Calculated properties

DFT-HSE06 run on α-quartz silicon dioxide, Bi substituting for Si (Bi(Si)), charge 0, spin 1/2, about C1 symmetry, nucleus: Bi with 4 O at 2.02 to 2.11 Å, part of the defect, 2.11 Å from the atom with the most spin (remark: the isotropic part lacks core polarization) finished: isotropic ²⁰⁹Bi hyperfine coupling a = 22223 MHz, axial ²⁰⁹Bi hyperfine coupling b (A∥ = a + 2b) = -68.5 MHz